atomic H adsorbed on Ru(0001) precovered with 0.6 cymene per nm² (1.59 nm² cell, cymene: p-cymene) was studied in rev-vdW-DF2, where its shortest H–Ru bond length between adsorbate and surface equals 1.90 Å.